Computed values

CdMg₂O₃ (C2/c) by r2SCAN -> lowest optical phonon frequency at Γ (imaginary shown as negative) 135.4 1/cm, Tr(κL)/3 at 300 K 5.388 W/(m K), average κL at 300 K (isotopically pure) 5.440 W/(m K)